Simulation summary

We ran HSE06 on r2SCAN geometries on an O atom (bonded to 1 In, 1 Ga and 1 Zn; to 2 In, 1 Ga and 1 Zn without the defect; 3.34 Å from the defect) at interstitial H (charge -1; as a hydroxyl; nearest metals In at 2.6 Å, Zn at 2.6 Å, Ga at 2.7 Å, In at 2.7 Å and In at 2.7 Å) in a-InGaZnO4 (remark: such values missed their lab check; a learned potential made the glass; metals trap two of the electrons, and in HSE06 such forms are almost never as stable as charge +1) and found that its electric quadrupole coupling constant C_Q of the O-17 nucleus is 4.56 MHz.